Within HSE, the (F_i–Ge_Ga) defect complex in hexagonal gallium nitride (charge +1, spin 1/2, about C1 symmetry, nucleus: Ga with 4 N at 1.95 to 1.97 Å, 2.65 Å from the atom with the most spin) (remark: this charge is never the stable one) is found to have a ⁶⁹Ga quadrupolar coupling constant C_Q of -3.06 MHz, a nuclear quadrupole coupling asymmetry η of 0.84, a net unpaired spin inside the atomic Voronoi polyhedron of -0.001 electrons, a l = 0 projected spin population in the atom's PAW sphere of -0.002 electrons, a net p-electron spin within the atom's projector augmented-wave sphere of -0.005 electrons and an integrated d spin density inside the atomic PAW sphere of 0.003 electrons. A Zn atom (bonded to 4 O; 2.57 Å from the defect) at an O vacancy with one H 2.6 Å away (charge -1; as H on metal; the missing O was bonded to 2 In and 1 Zn; the metals nearest to the vacant site are In at 1.5 Å, In at 1.9 Å, Zn at 3.3 Å, Zn at 3.4 Å and Zn at 3.5 Å) in InGaZnO4 (amorphous, low density, 5.53 g/cm³) was studied in HSE06 on r²SCAN geometries (remark: such values missed their lab check; a learned potential made the glass; the structure isn't a minimum in HSE06; metals trap two of the electrons, and in HSE06 such forms are almost never as stable as charge +1), where its electric quadrupole interaction constant C_Q(⁶⁷Zn) equals 25.7 MHz. the surface reaction CH3CCH_ads → CH2CCH_ads + H_ads on RuAl(110), Al/Ru termination was studied in optB88-vdW//rev-vdW-DF2 (remark: not checked against measurements), where its reaction energy with each species adsorbed separately equals 0.38 eV. A Zn atom (bonded to 4 O; 2.85 Å from the defect) at two interstitial H from a split H2 (charge 0; as one H on metal and a hydroxyl; the metals nearest to either H are Zn at 1.6 Å, Zn at 2.4 Å, Zn at 2.5 Å, In at 2.6 Å and In at 2.7 Å) in a-In-Zn-O (cation ratio In:Zn = 1:5) was studied in r²SCAN (remark: such values missed their lab check; a learned potential made the glass; includes a lasting rearrangement of the glass), where its electric quadrupole interaction constant C_Q(⁶⁷Zn) equals 9.7 MHz and its asymmetry parameter of the nuclear quadrupole interaction equals 0.84. Within r²SCAN, S on C's site next to interstitial F in 4H-SiC (P63mc) (4H polytype, charge -1, on the C site with 4 Si at 1.88 to 1.90 Å, atom: F with 3 Si at 1.88 to 1.93 Å, 5 C at 2.29 to 2.35 Å and 1 S at 2.32 Å, part of the defect) is found to have a ground-state Bader charge of F of -0.96 e. Within harmonic transition-state theory on rev-vdW-DF2, the dissociation of adsorbed MoOCl3 into adsorbed MoCl3 and O on CO-precovered Mo(110) (10.7 CO per nm²) (periodic surface cell of 1.12 square nanometres) (remark: this method missed its lab check on clean surfaces' barriers; the saddle has no imaginary mode on a rigid slab; an earlier saddle may be higher; may be too fast, as any rise to the separated fragments isn't counted) is found to have a log10 of the reactive sticking coefficient at 300 °C, neglecting site blocking by the layer of -0.2. Within ωB97M-V/SMD//B3LYP-D4, the aqueous oxidation of the Ge-Si bond of Ge(SiH3)2(OH)-SiH3 (a cluster model of SiGe) by peracetic acid with HF (3 further explicit waters, etchant at 1 mol/L, its parts already together, one-step oxidation) (remark: this method missed its lab check) is found to have a reactant complex (RC) electronic energy relative to infinitely separated reactants of -42.9 kJ mol⁻¹, an electronic energy of the transition state relative to the separated reactants (Ge-O forms, Si-O forms, Ge-Si breaks, O-O breaks and H transfer) of 12.6 kJ/mol and an electronic energy of the exit-channel complex relative to the separated-reactant asymptote of -499.9 kJ mol⁻¹. Within r²SCAN, V_O–N complex near the a-SiO2/a-InGaZnO4 interface (3.1 angstroms inside the InGaZnO4 (amorphous) from interface 2) (remark: one site in one model; a metastable level in HSE06; the glass itself may hold the carrier; the passivant doesn't stay bonded at the defect; the defect moves or rebonds away from this site; includes a wider rearrangement of the stack; an unsure charge correction; its depth differs with its charge; the same calculation in HSE06 missed its lab check) is found to have a trap energy E_T − E_V for the +5/+4 transition, with respect to the a-InGaZnO4 valence band of 1.41 eV. An ordered monolayer of the phosphonic acid C10H6F17O3P (R-PO(OH)2 → RPO3H* + ½ H2, R = 1H,1H,2H,2H-perfluorodecyl) on uncoated θ-TaN(0001) whose outermost layer is Ta was studied in optB88-vdW on rev-vdW-DF2 geometries (remark: not checked against measurements; the uncoated surface has a lower, rebuilt form; a small difference, which magnifies errors; at one density or more, a packing that reacted further is lower, so the layer may not last), where its ΔE_rxn per additional molecule for a coverage change from 2.69 to 3.36 nm⁻² (exothermic if negative) equals -3.8 eV. The (Sn_Hf–Mg_Hf) defect complex in m-hafnium oxide (charge -1, spin 1/2, about C1 symmetry, nucleus: O with 2 Hf at 1.98 to 2.01 Å and 1 Mg at 2.13 Å, 2.73 Å from the atom with the most spin) was studied in r²SCAN on HSE06 geometries (remark: this charge is never the stable one; in a test radical the isotropic part was over 25% off the all-electron value), where its isotropic hyperfine parameter a for ¹⁷O equals -8.92 MHz and its ¹⁷O anisotropic HFCC A_aniso (A∥ = A_iso + 2A_aniso) equals -9.41 MHz. I adatom on Si-terminated Mo5Si3(110) was studied in detailed balance with unit sticking on rev-vdW-DF2 (remark: this method missed its lab check on binding energies), where its common logarithm of the desorption rate coefficient k_des in s⁻¹ at 200 °C equals -18.4, its common logarithm of the desorption rate coefficient k_des in s⁻¹ at 300 °C equals -12.8 and its common logarithm of the desorption rate coefficient k_des in s⁻¹ at 400 °C equals -8.8. Within r²SCAN+rVV10 on rev-vdW-DF2 geometries, an ordered monolayer of the sulfonic acid C18H38O3S (R-SO3H → RSO3* + H*, R = octadecyl, H* on a surface anion) on bare hex-La2O3(0001) (packing density 4.99 molecules/nm², 2 per supercell) (remark: not checked against measurements; includes a rearrangement of the surface) is found to have a ΔE_rxn per molecule (vs uncoated surface + gas, negative if favourable) of -3.43 eV. The point defect Bi_Y in rhombohedral yttrium oxyfluoride was studied in HSE (remark: a further charge may be stable; the carriers may be the host's own; a charge may not be stable), where its most positive stable charge equals 2 e. a Ga dangling bond (backed by three N) with the Ga replaced by Si, near the interface of Si3N4 on the polar faces of Al0.25Ga0.75N (Al0.25Ga0.75N side of interface 1 with Si3N4 (Al0.25Ga0.75N(0001), metal polarity), distance 0.6 Å) was studied in HSE (remark: one site in one model), where its total spin moment in charge state +1 equals 1 μB, its shortest bond length of the Si atom, to N, charge state +1 equals 1.777 angstrom, its IAO charge on the silicon atom (q = +1) equals 1.08 e and its max. Hirshfeld spin per atom (Si, q = +1) equals 0.55 μB. Within HSE06 ΔSCF, a C atom (bonded to 3 Si at 1.88 to 1.90 Å and 1 P at 1.89 Å; bonded to the added P; 1.4 Å into the 4H-SiC from the interface at the Si face (0001) of 4H-SiC) at a Si dangling bond (backed by three C) with P in place of the Si (charge 0; 0.6 Å into the 4H-SiC from the interface at the Si face (0001) of 4H-SiC) in a stack of SiO2 on the polar faces of 4H-SiC (remark: atoms' shifts narrowly missed their lab check; one small model of the interface) is found to have a ΔE_B(C 1s) relative to the mean E_B inside the 4H-SiC without the defect of 0.32 eV. Molybdenum diffusion via vacancies in tetragonal Nb4N3 (I4/mmm, #139) (on the Nb sublattice, in a pair with one Nb vacancy) was studied in PBEsol on r²SCAN geometries (remark: the same calculation in r2SCAN missed its lab check), where its activation energy for diffusion with a frozen-in vacancy concentration equals 3.54 eV.